Fe2BP3O12 [P63/m, hexagonal], (10-12) surface plane, O-terminated, with a half-occupied layer of O, a half-occupied layer of O, a half-occupied layer of O, P, P, Fe and 2 O beneath, from the bulk band edges by r2SCAN+U → electron affinity 6.8 eV
CrSiTe3 [R-3, rhombohedral], (0001) surface plane, terminated by 3 Te, with Si beneath, from the bulk band edges by r2SCAN+rVV10 → electron affinity 4.6 eV
CsAuTe [Pmma, orthorhombic], (011) surface plane, Te-terminated, with Cs beneath, from the bulk band edges by r2SCAN+rVV10 → electron affinity 2.7 eV
Ba3BiN [P63/mmc, hexagonal], (11-20) surface plane, Ba-terminated, with BaBiN beneath, from the bulk band edges by r2SCAN+rVV10 → electron affinity 1.2 eV
HgZn3Se4 [Pmn21, orthorhombic], (010) surface plane, HgZnSe-terminated, with Se beneath, from the bulk band edges by r2SCAN+rVV10 → electron affinity 4.7 eV
KF·2H2O [Pmc21, orthorhombic], (100) surface plane, terminated by F0.5H2O (out of FH2O), with H beneath, from the bulk band edges by r2SCAN+rVV10 → electron affinity 1.1 eV
BaMgF4 [Cmc21, orthorhombic], (100) surface plane, BaMgF4-terminated, with BaMgF4 beneath, from the bulk band edges by hybrid DFT (HSE06) → electron affinity -0.8 eV
Ba3Rh(CN)3 [P63/m, hexagonal], (10-10) surface plane, N-terminated, with Ba beneath, from the bulk band edges by DFT (r2SCAN) → electron affinity 1.3 eV
La3InTe6 [Cmc21, orthorhombic], (110) surface plane, Te-terminated, with La, Te, Te, La, Te, In and LaTe beneath, from the bulk band edges by r2SCAN+rVV10 → electron affinity 4.0 eV
InP4N7 [Pmn21], (010) surface, ending in In (out of InP2) over 2 N, 2 P (out of InP2) and 3 N, from the bulk band edges by hybrid DFT (HSE06) → electron affinity 1.9 eV
pseudocubic Si3P4 [P-43m, cubic], (110) surface plane, P-terminated, with 2 Si beneath, from the bulk band edges by hybrid DFT (HSE06) → electron affinity 4.3 eV
K2NiF4-type Ca2SiO4 [I4/mmm, tetragonal], (101) surface plane, terminated by a half-occupied layer of Ca, with O beneath, from the bulk band edges by hybrid DFT (HSE06) → electron affinity -2.0 eV